Computed values

## NaMg₇C₁₂ (space group P1̄), pair in the far arrangement
HSE06 hybrid DFT results
remark: doubtful: the cells may be in different spin or electronic states, so their differences needn't come from the stated change
calculated largest energy gap near the Fermi level: 1.938 eV

## Hf4S5Se3 (space group P3m1), Nb substituting for Hf (site 2 of 4), 1 in 12
rVV10 results
remark: doubtful: the moment doesn't fit the electron count, so bands are partly filled on this k-mesh
total spin magnetic moment of the cell: 0.625 μB
largest single-site spin moment (m_max): 0.352 μB